DFT results

CuNbCl6 in R3 by HSE06 -> computed least direct gap 1.89 eV
CsHgSbSe3 in Cmc21, No. 36 by r2SCAN -> electronic permittivity 7.78
BaMg3Rh2 in P4/nmm, No. 129 by r2SCAN -> net moment 0.04 μB per atom
C2ON2 in Cmc21 by the Bethe-Salpeter equation (on r2SCAN's bands) -> binding energy of the lowest singlet exciton by the Bethe-Salpeter equation 1.416 eV, height of the first bright exciton above the lowest singlet 157 meV, total oscillator strength of the first bright exciton 0.18 per nm³, best-polarised oscillator strength of the first bright exciton 0.5 per nm³, height of the lowest singlet exciton above the lowest triplet 1290.0 meV
IrPS in Pmn21, No. 31, temperature: 300 by Boltzmann equation in r2SCAN -> mean lattice thermal conductivity in r2SCAN at 300 K 55.5 W/(m K)
C14 CaMg2 by linear response in PBEsol -> electron-phonon coupling λ 0.20
Tl2Ba2O5 in Pnma, No. 62 by r2SCAN -> static permittivity 19.8
LiRaF3 in Pm-3m, No. 221 by r2SCAN -> density 7.12 g/cm³, cohesive energy 4.87 eV/atom
CeHfO4 in P21, No. 4 by r2SCAN -> hydrostatic piezoelectric coefficient 11.0 pC/N, least principal strain coefficient in a field along the polar axis -5.6 pC/N, largest piezoelectric shear coefficient 16.3 pC/N, largest coupling of a shear thickness vibration 3.5 %
MnGeTe2 in I41/amd by r2SCAN+rVV10 -> density-of-states mass of the electrons 0.47 mₑ, electron mass in the lightest direction 0.24 mₑ, electron mass in the heaviest direction 0.27 mₑ, electrons' distance to the next band at their edge 0.21 eV, density-of-states mass of the holes 0.50 mₑ, hole mass in the lightest direction 0.09 mₑ
ScWTcRu in F-43m by r2SCAN -> net moment 0.00 μB per atom
HfMnB4 in P6/mmm, No. 191 by time-dependent LDA -> main peak of electron energy loss by TDDFT 23.8 eV